According to r2SCAN, a Ga atom (bonded to 4 O; 3.81 Å from the defect) at an O vacancy with one H 2.0 Å away (charge -1; as H on metal; the missing O was bonded to 3 Ga; the metals nearest to the vacant site are Ga at 1.2 Å, Ga at 1.5 Å, Ga at 2.9 Å, Ga at 3.3 Å and Ga at 3.5 Å) in amorphous gallium-zinc oxide (5:1 Ga:Zn) (remark: such values missed their lab check; a learned potential made the glass; metals trap two of the electrons; includes a lasting rearrangement of the glass) has a ⁷¹Ga C_Q of 12.2 MHz and an asymmetry parameter η of the electric field gradient tensor of 0.53.

According to r2SCAN-D4//ωB97X-D3(BJ), the post-reaction complex of the abstraction ReF6 + SiCl3 → ReF5 + SiCl3F in the gas phase (total spin 1) (remark: not checked against measurements; strong spin-orbit coupling is left out) has an enthalpy relative to the separated reactants at 298 K of -259.3 kJ/mol.

According to RPBE ΔSCF on r2SCAN+rVV10 geometries, a surface Ni atom (bonded to H and 5 Si, and to Si of the adsorbate; 0.1 Å above the adsorbate-free surface's top heavy atom) beside intact adsorbed SiH2(NHtBu)2 on NiSi(010) (clean surface, Pnma indexing, b = shortest axis) (surface concentration Γ = 0.44 nm⁻²) (remark: its lab check passed, but had no case like this; the thin slab distorts; the surface is metastable, as it has a lower form) has a Ni 2p3/2 CLS relative to the substrate component of -0.25 eV.

At the harmonic transition-state theory on rev-vdW-DF2 level, CH3OH* → CH3O* + H* on Ir(211) precovered with 12.8 F/nm² (lateral cell area: 1.09 nm²) (remark: this method missed its lab check on clean surfaces' barriers; the layer rearranges into a higher form than its reference, and a lower one may exist; the barrier may be far too high, as the path may not begin at the reactant's lowest pose) shows a log₁₀(k_−1/s⁻¹), reverse step, per site with θ = 1 for each reacting adsorbate, T = 300 °C of 7.7.

According to PBEsol, wurtzite-type AlN with zinc substituted on 16.7% and titanium on 16.7% of the cation sites ((0001) film under +2% biaxial strain, one quasirandom Al32Zn8Ti8N48 supercell, lowest of the unconstrained polarization-reversal paths found, 48 f.u. reversed) (remark: not checked against measurements) has a barrier height for polarization switching of 67.9 meV per formula unit.

According to ωB97M-V//r2SCAN+rVV10, the etch reaction 1/2 Al2O3(s) + 3 HCl(g) + NMe3(g) → AlCl3(NMe3)(g) + 1.5 H2O(g) of bulk Al2O3 [R-3c] (remark: only r2SCAN+rVV10 has a lab check's verdict) has an overall reaction energy per atom removed of -0.37 eV.

According to HSE06, a Ge dangling bond (backed by two Si and one Ge) with N in place of the Ge near the interface of SiO2 on relaxed Si0.5Ge0.5(001) (1.4 Å into the Si0.5Ge0.5 from interface 1) (remark: one site in one model; one charge is only metastable; this method missed its lab check) has a (0/-1) charge transition level above the VBM of Si0.5Ge0.5 of 1.15 eV and a (-1/-2) charge transition level above the VBM of Si0.5Ge0.5 of 1.17 eV.

At the HSE06 level, interstitial O atom in the vicinity of the a-ZrO2/a-Al2O3 interface (a-Al2O3, 0.9 Å from interface 1, bonding 2 Al + 1 Zr (charge +2) / 3 Al (charge -2), E_F = E_v of a-ZrO2, vs. the O2 molecule) (remark: one site in one model; its depth differs with its charge; not checked against measurements) shows a ΔH_f (q = -1) of 3.34 eV.